| Formula | Symmetry | Case | Functional | Result |
|---|---|---|---|---|
| Al2NiCo3Ir2 | Pmmm | - | HSE | calculated E_gap 0.0 eV |
| Ag2TeS | Cmc21 | (100) surface, 11.1 Å film | HSE | calculated minimum direct band gap 1.098 eV |